Calculated properties

Within DFT-HSE06, the Sn_Ga–F_i pair in IGZO (No. 10) (Ga and Zn ordered in rows, charge +1, spin 1/2, about Cs symmetry, nucleus: F with 2 Zn at 1.95 Å and 1 Sn at 2.07 Å, part of the defect, 2.29 Å from the atom with the most spin) (remark: in a test radical the isotropic part was over 25% off the all-electron value) is found to have a ¹⁹F isotropic hyperfine interaction A_iso of 103 MHz and an anisotropic hf coupling A_aniso of ¹⁹F (A∥ = A_iso + 2A_aniso) of 44.1 MHz.